When a neutral W-on-Nb antisite in intermetallic Nb2W3Mo2 (space group #166) (calculated in a cell of 28 atoms) is calculated with HSE06 hybrid DFT, the average DOS within approximately ±0.4 eV of the Fermi level is 0.351 states/eV per atom.
When In2AlSb3 (space group Pmmn) is calculated with DFT (PBEsol), the mean atomic volume is 25.7 Å³ per atom.
We ran HSE06 hybrid DFT on GaAlBAs3 (space group Imm2) and found that its a is 5.325 Å, its lattice parameter b is 16.55 Å, its c-axis lattice parameter is 3.758 Å, its crystal density is 4.704 g/cm³, its average nearest-neighbor distance is 2.298 Å and its As–neighbour distance averaged over the 4 closest atoms is 2.338 Å.
We ran DFT (PBEsol) on intermetallic HfTiCu (space group #123) and found that its lowest zone-center optical phonon frequency (negative if imaginary) is 72.24 cm⁻¹.
When a (001)-oriented intermetallic ScPtIn2 surface (space group #63) (film 3.8 angstroms in thickness) is calculated with HSEsol, the calculated band gap is 0.00 eV.
When W2V2S5Te3 (space group #6) is calculated with HSE06+D3(BJ), the average DOS within approximately ±0.4 eV of the Fermi level is 0.371 states/eV per atom.
When a neutral Ga-on-Al antisite in Ga2AlN3 (gallium aluminum nitride) (space group #20) (pure-element reservoirs, 48-atom supercell) is calculated with HSE06 hybrid DFT (remark: doubtful: it includes the strain energy of another functional's geometry), the E_f is 1.88 eV.
We ran r²SCAN+rVV10 on a (100)-oriented surface of LaVNiP2 (lanthanum vanadium nickel phosphide) (space group #119) (film 3.8 angstroms in thickness) and found that its magnetic moment is 0.40 μB per atom.
We ran DFT (PBEsol) on Pt-site Ag in intermetallic Y2Pt2Sn (space group #127) (site fraction 1/12) and found that its average DOS within approximately ±0.4 eV of the Fermi level is 0.511 states/eV per atom.
We ran HSEsol on intermetallic Mg2CuAl (space group #194) and found that its calculated band gap is 0.00 eV.
When a neutral missing Rh atom (5-fold site) in LaRh2P2 (lanthanum rhodium phosphide) (space group #129) (pure-element reservoirs, 40-atom supercell) is calculated with rev-vdW-DF2 (remark: doubtful: it includes the strain energy of another functional's geometry), the E_f is 2.05 eV.
When MnPdNiGa (space group I-4m2) is calculated with HSE06 hybrid DFT, the average DOS within approximately ±0.2 eV of the Fermi level is 0.269 states/eV per atom, the near-EF spin polarization is 4.51 % and the largest single-site spin moment (m_max) is 4.187 μ_B.
We ran HSE06 hybrid DFT on K2LiAg3V2O8 (space group #81) and found that its electron effective mass is 0.84 m₀.
When a (101)-oriented slab of intermetallic Ca3La4 (approx. thickness: 11 Å, orientation: {771} (parent cubic basis)) is calculated with SG4, the workfunction is 2.81 eV.
We ran r²SCAN+SOC on a neutral Sn vacancy in Hf3C2Sn (space group P63/mmc) (36-atom cell) and found that its average DOS within approximately ±0.4 eV of the Fermi level is 0.310 states/eV per atom.
When a (100)-oriented slab of intermetallic TaGa2Al (thickness ≈ 11 Å, indexed as {110} in the underlying tetragonal cell) is calculated with HSE06 hybrid DFT, the calculated band gap is 0.00 eV.
We ran HISS on tialite (dialuminium titanium pentaoxide) and found that its calculated widest band gap in the vicinity of the Fermi level is 5.717 eV and its calculated energy gap between occupied and unoccupied states is 5.717 eV.
We ran r2SCAN meta-GGA on P-site Pd (site 1 of 4) in beta-zinc diphosphide (space group #14) (site fraction 1/32) and found that its substitutional energy is 1.59 eV.
We ran DFT (PBEsol) on a neutral missing In atom (site 1 of 4) in intermetallic In9Sn2Bi (space group #123) (calculated in a cell of 24 atoms) and found that its average DOS within approximately ±0.4 eV of the Fermi level is 0.535 states/eV per atom.
When a neutral lattice vacancy (site 2 of 3) in elemental silicon (Si) (space group #12) (calculated in a cell of 54 atoms) is calculated with r2SCAN meta-GGA (remark: doubtful: the moment doesn't fit the electron count, so bands are partly filled on this k-mesh), the total spin moment per cell is 1 μ_B and the largest single-site spin moment (m_max) is 0.272 μ_B.
We ran HSE06 hybrid DFT on Pt3B2 (platinum boride) (space group #167) and found that its calculated band gap is 0.00 eV.
When Ir-site Pt (5-fold site) in LaIr2SnGe (lanthanum iridium tin germanide) (space group #67) (site fraction 1/12) is calculated with mBEEF (remark: doubtful: it includes the strain energy of another functional's geometry), the substitutional energy is -0.89 eV.
We ran r2SCAN meta-GGA on a neutral Sb self-interstitial in In7AlAs3Sb5 (space group #156) (pure-element reservoirs, 48-atom supercell) and found that its E_f is 2.37 eV.
When intermetallic NbNi2Al (space group #194) is calculated with r2SCAN meta-GGA, the formation energy per atom is -0.47 eV atom⁻¹.
When a neutral Ca self-interstitial in intermetallic Ca3Mg3In8 (space group #12) (calculated in a cell of 28 atoms) is calculated with HISS, the average DOS within approximately ±0.4 eV of the Fermi level is 0.307 states/eV per atom.
We ran r²SCAN+SOC on intermetallic Au12AgIn3 (space group #38) and found that its average DOS within approximately ±0.4 eV of the Fermi level is 0.297 states/eV per atom.
When a (10-10)-oriented surface of MoBiF6 (molybdenum bismuth fluoride) (space group #148) (film 4.9 angstroms in thickness) is calculated with WC, the magnetic moment is 0.38 μB per atom.
When a neutral missing Au atom in intermetallic BaAuCu (space group #187) (calculated in a cell of 24 atoms) is calculated with SCAN+rVV10 (remark: doubtful), the average DOS within approximately ±0.4 eV of the Fermi level is 0.423 states/eV per atom.
We ran DFT (PBEsol) on a (11-20)-oriented intermetallic IrCo3Ni2 surface (space group #156) (film 5.1 angstroms in thickness) and found that its average nearest-neighbor distance is 2.376 Å, its separation of the film's two opposite outermost atomic planes is 3.983 Å and its shortest interatomic distance is 2.332 Å.
When Zr-site Ta (16-fold site) in intermetallic ZrCuAl2 (space group #12) (site fraction 1/9) is calculated with HSE06 hybrid DFT, the average DOS within approximately ±0.4 eV of the Fermi level is 0.219 states/eV per atom.
We ran rev-vdW-DF2 on ZrSnS3Se (space group #1) and found that its average DOS within approximately ±0.4 eV of the Fermi level is 0.192 states/eV per atom.
We ran LAK on Co-site Bi in B20 cobalt monosilicide (site fraction 1/16) (remark: doubtful: it includes the strain energy of another functional's geometry) and found that its substitutional energy is 8.64 eV.